Calculated properties

amorphous InGaZnO4 (cooled at 3 K/ps), O atom (neighbours Ga at 1.97 Å (which has 5 O), Zn at 2.01 Å (4 O), Zn at 2.09 Å (4 O), In at 2.25 Å (5 O); 2.48 Å from the defect) at an O vacancy holding one H (charge +1; as H on metal; the missing O was bonded to 1 In, 1 Ga and 2 Zn; nearest metals Zn at 1.7 Å, Zn at 1.8 Å, Ga at 2.1 Å, In at 3.0 Å and Zn at 3.2 Å)
functional: r²SCAN
remark: such values missed their lab check; a learned potential made the glass; includes a lasting rearrangement of the glass
quadrupole coupling C_Q of ¹⁷O: -3.38 MHz
field-gradient asymmetry η: 0.86

amorphous oxide of In and Ga in the atomic ratio 1:5, O atom (bonded to 2 In and 1 Ga at 1.81 to 2.14 Å), pristine structure from quench run 2
functional: LAK on r2SCAN geometries
remark: such values missed their lab check; a learned potential made the glass
quadrupole coupling C_Q of ¹⁷O: 4.60 MHz

non-crystalline In–Ga–Zn oxide with [In]:[Ga]:[Zn] = 1:3:6, O atom (bonded to 2 Ga and 1 Zn; 3.08 Å from the defect) at an O vacancy (charge 0; the missing O was bonded to 1 In, 1 Ga and 1 Zn; nearest metals Ga at 1.7 Å, In at 1.8 Å, Zn at 2.5 Å, Zn at 3.3 Å and Zn at 3.5 Å)
functional: r²SCAN
remark: such values missed their lab check; a learned potential made the glass
quadrupole coupling C_Q of ¹⁷O: 5.41 MHz
field-gradient asymmetry η: 0.60

non-crystalline In–Ga–Zn oxide with [In]:[Ga]:[Zn] = 3:1:1, O atom (bonded to 3 In and 1 Ga; 3.32 Å from the defect) at an O vacancy (charge +2; the missing O was bonded to 1 In and 2 Ga; nearest metals Ga at 2.0 Å, In at 2.1 Å, Ga at 2.3 Å, Zn at 2.7 Å and In at 3.4 Å)
functional: r²SCAN
remark: such values missed their lab check; a learned potential made the glass
quadrupole coupling C_Q of ¹⁷O: 4.03 MHz
field-gradient asymmetry η: 0.63